Simulation summary

AsBa₂MgP (Cmc2₁), CB electrons / HSE06 + spin-orbit coupling / thermopower at 600 K for a doping level of 1e+18 cm⁻³ -505 μV/K / thermopower at 600 K for a doping level of 1e+19 cm⁻³ -310 μV/K / thermopower at 600 K for a doping level of 1e+20 cm⁻³ -138 μV/K / thermopower at 600 K for a doping level of 1e+21 cm⁻³ -63 μV/K
Zr2Ni2AlSb (I-42d), electrons / r2SCAN + spin-orbit coupling (remark: The undoped crystal's own electrons and holes change the coefficient by 10 μV/K or more up to 10¹⁸ per cm³ at 600 K and up to 10¹⁹ at 900 K, and the second set's often at heavier doping and lower temperature too. Those values hang on the gap, and on giving electrons and holes the same relaxation time. HSE06 gives these bands a gap of 0.71 eV) / thermopower at 600 K for a doping level of 1e+18 cm⁻³ -565 μV/K / thermopower at 600 K for a doping level of 1e+19 cm⁻³ -462 μV/K / thermopower at 600 K for a doping level of 1e+20 cm⁻³ -268 μV/K / thermopower at 600 K for a doping level of 1e+21 cm⁻³ -98 μV/K
laurite (RuS₂), mobile holes (h⁺) / HSE06 + spin-orbit coupling / thermopower at 600 K for a doping level of 1e+18 cm⁻³ 875 μV/K / thermopower at 600 K for a doping level of 1e+19 cm⁻³ 677 μV/K / thermopower at 600 K for a doping level of 1e+20 cm⁻³ 478 μV/K / thermopower at 600 K for a doping level of 1e+21 cm⁻³ 281 μV/K
YbIn2Se4 (Cccm), electrons / r2SCAN + spin-orbit coupling (remark: The undoped crystal's own electrons and holes change the coefficient by 10 μV/K or more up to 10²⁰ per cm³ at 300 K, up to 10²¹ at 600 K and up to 10²¹ at 900 K, and the second set's often at heavier doping and lower temperature too. Those values hang on the overlap, and on giving electrons and holes the same relaxation time. r2SCAN can close a real gap. HSE06 gives these bands a gap of 0.88 eV) / thermopower at 600 K for a doping level of 1e+18 cm⁻³ -76 μV/K / thermopower at 600 K for a doping level of 1e+19 cm⁻³ -76 μV/K / thermopower at 600 K for a doping level of 1e+20 cm⁻³ -74 μV/K / thermopower at 600 K for a doping level of 1e+21 cm⁻³ -57 μV/K
BiLaO₃ (R3̄), mobile holes (h⁺) / HSE06 + spin-orbit coupling / thermopower at 600 K for a doping level of 1e+18 cm⁻³ 762 μV/K / thermopower at 600 K for a doping level of 1e+19 cm⁻³ 563 μV/K / thermopower at 600 K for a doping level of 1e+20 cm⁻³ 366 μV/K / thermopower at 600 K for a doping level of 1e+21 cm⁻³ 176 μV/K
Cd₃MgS₄ (P4̄3m), mobile holes (h⁺) / HSE06 + spin-orbit coupling / thermopower at 600 K for a doping level of 1e+18 cm⁻³ 716 μV/K / thermopower at 600 K for a doping level of 1e+19 cm⁻³ 518 μV/K / thermopower at 600 K for a doping level of 1e+20 cm⁻³ 322 μV/K / thermopower at 600 K for a doping level of 1e+21 cm⁻³ 145 μV/K
Al₄O₈Ti (C2/m), CB electrons / HSE06 + spin-orbit coupling / thermopower at 600 K for a doping level of 1e+18 cm⁻³ -733 μV/K / thermopower at 600 K for a doping level of 1e+19 cm⁻³ -534 μV/K / thermopower at 600 K for a doping level of 1e+20 cm⁻³ -335 μV/K / thermopower at 600 K for a doping level of 1e+21 cm⁻³ -128 μV/K
Ga₂O₁₄P₄Sr (P1̄), CB electrons / r2SCAN + spin-orbit coupling / thermopower at 600 K for a doping level of 1e+18 cm⁻³ -496 μV/K / thermopower at 600 K for a doping level of 1e+19 cm⁻³ -300 μV/K / thermopower at 600 K for a doping level of 1e+20 cm⁻³ -126 μV/K